Calculated properties

## substitutional defect Te_Mo in an unsupported 2H-MoTe2 sheet one monolayer thick
r²SCAN+rVV10 results
remark: such values missed their lab check
transition level above valence band (0/-1): 0.71 eV
transition level below conduction band (0/-1): 0.46 eV
transition level relative to the vacuum level (0/-1): -4.36 eV
transition level above valence band (-1/-2): 1.58 eV
transition level below conduction band (-1/-2): -0.41 eV
transition level relative to the vacuum level (-1/-2): -3.49 eV

## substitutional defect Cr_Mo in an unsupported 2H-MoSe2 sheet one monolayer thick
HSE06 results
remark: such values missed their lab check
transition level above valence band (+1/0): -0.14 eV
transition level below conduction band (+1/0): 2.12 eV
transition level relative to the vacuum level (+1/0): -5.86 eV
transition level above valence band (0/-1): 1.50 eV
transition level below conduction band (0/-1): 0.47 eV
transition level relative to the vacuum level (0/-1): -4.22 eV

## titanium atom replacing hafnium in a free-standing 1T-HfSe2 monolayer
dielectric-dependent range-separated hybrid r²SCAN results
remark: such values missed their lab check
transition level above valence band (+2/0): -0.25 eV
transition level below conduction band (+2/0): 2.30 eV
transition level relative to the vacuum level (+2/0): -6.74 eV
transition level above valence band (0/-1): 1.35 eV
transition level below conduction band (0/-1): 0.71 eV
transition level relative to the vacuum level (0/-1): -5.14 eV

## single N-for-O substitution in an amorphous oxide with cation composition In:Ga:Zn = 4:1:1, host O site with Ga/Zn/In/In neighbours originally at 1.98/2.05/2.11/2.21 Å
HSE06 results
remark: a learned potential made the glass; not checked against measurements, and a related check on crystals missed; one site in one model; may include the glass's own relaxation; includes a lasting rearrangement of the glass
transition level above valence band (+1/-1): 1.75 eV

## Br adatom on free-standing monolayer h-BN
dielectric-dependent range-separated hybrid r²SCAN results
remark: such values missed their lab check
transition level above valence band (+1/0): 0.75 eV
transition level relative to the vacuum level (+1/0): -7.10 eV
transition level above valence band (0/-1): 3.77 eV
transition level relative to the vacuum level (0/-1): -4.08 eV

## Bi adsorbed on free-standing monolayer 1T-PtS2
r²SCAN+rVV10 results
remark: depends on the cell's size; such values missed their lab check
transition level above valence band (+1/0): 0.79 eV
transition level below conduction band (+1/0): 1.28 eV
transition level relative to the vacuum level (+1/0): -5.89 eV

## W on S's site in free-standing monolayer WS2 (2H) under 2% biaxial tension
dielectric-dependent range-separated hybrid r²SCAN results
remark: such values missed their lab check
transition level above valence band (+1/0): 0.87 eV
transition level below conduction band (+1/0): 1.55 eV
transition level relative to the vacuum level (+1/0): -5.45 eV
transition level above valence band (0/-1): 1.96 eV
transition level below conduction band (0/-1): 0.46 eV
transition level relative to the vacuum level (0/-1): -4.36 eV

## wurtzite GaN, Sn dopant on a Ga site next to the N vacancy (Sn_Ga–V_N), total magnetic moment 0 μB for q = +2 and 1 μB for q = +1
r²SCAN results
remark: this method missed its lab check
transition level above valence band (+2/+1): 1.85 eV
transition level below conduction band (+2/+1): 0.52 eV

## monoclinic HfO2 in P21/c, Hg on Hf's site, net spin 0 μB at charge +2 and 1 μB at charge +1
DD-r²SCAN results
transition level above valence band (+2/+1): 1.25 eV
transition level below conduction band (+2/+1): 5.33 eV

## C in Fd-3m, Ag on C's site
DD-RSH-CAM results
remark: less sure for a partly filled d or f shell
transition level above valence band (+2/+1): 0.58 eV
transition level below conduction band (+2/+1): 4.98 eV
transition level above valence band (+1/0): 1.60 eV
transition level below conduction band (+1/0): 3.96 eV
transition level above valence band (0/-1): 3.58 eV
transition level below conduction band (0/-1): 1.98 eV

## S adsorbed on free-standing monolayer 1T-HfS2
r²SCAN+rVV10 results
remark: the carrier is lower when delocalised; one charge is never the lowest in HSE06 (negative U); such values missed their lab check
transition level above valence band (0/-1): 2.26 eV
transition level below conduction band (0/-1): -0.64 eV
transition level relative to the vacuum level (0/-1): -4.45 eV
transition level above valence band (-1/-2): 1.26 eV
transition level below conduction band (-1/-2): 0.37 eV
transition level relative to the vacuum level (-1/-2): -5.45 eV

## Ru interstitial in a-La2Si2O7, averaged over the lowest-energy site in each cell
r²SCAN+rVV10 on r²SCAN geometries results
remark: not checked against measurements; a learned potential made the glass
transition level above valence band (+4/+3): 1.00 eV
transition level above valence band (+3/+2): 1.59 eV
transition level above valence band (+2/+1): 2.56 eV
transition level above valence band (+1/0): 2.82 eV
transition level above valence band (0/-1): 3.60 eV